DFT results

Formula; Space group; Theory; Remark; Result
Sn2HfGeO8; C2/m, No. 12; DFT (PBEsol); -; n_avg (long-wavelength limit, mean over directions) 2.144
Al4PAs3; P-4m2; DFT (PBEsol); -; n_avg (long-wavelength limit, mean over directions) 3.031
ordered Mg0.2Cd0.8S; I-4m2, No. 119; DFT (PBEsol); -; n_avg (long-wavelength limit, mean over directions) 2.410
Sr3BAsO3; P63/mmc; DFT (PBEsol); -; "n_avg (long-wavelength limit, mean over directions) 2.258; birefringence n∥ − n⊥ relative to the optic axis -0.095"
Zn5Mg2S7; R3m, No. 160; DFT (PBEsol); -; "n_avg (long-wavelength limit, mean over directions) 2.335; birefringence n∥ − n⊥ relative to the optic axis -0.021"
AlGa6ScN8; P-42m, No. 111; DFT (PBEsol); -; "n_avg (long-wavelength limit, mean over directions) 2.447; birefringence n∥ − n⊥ relative to the optic axis 0.002"
YLu5O9; P3m1, No. 156; DFT (PBEsol); -; "n_avg (long-wavelength limit, mean over directions) 2.147; birefringence n∥ − n⊥ relative to the optic axis -0.037"
TaIrSn; F-43m; DFT-LDA; -; "n_avg (long-wavelength limit, mean over directions) 4.325; birefringence n∥ − n⊥ relative to the optic axis 0.000"
HgSbOSe; C2, No. 5; DFT (PBEsol); doubtful; n_avg (long-wavelength limit, mean over directions) 3.591
LiCsTe; P4/nmm, No. 129; DFT (PBEsol); -; "n_avg (long-wavelength limit, mean over directions) 2.205; birefringence n∥ − n⊥ relative to the optic axis -0.112"
Ga5ScN6; P-4m2, No. 115; DFT (PBEsol); -; n_avg (long-wavelength limit, mean over directions) 2.494
Sr4PBiO; I4mm, No. 107; DFT-LDA; doubtful; n_avg (long-wavelength limit, mean over directions) 3.073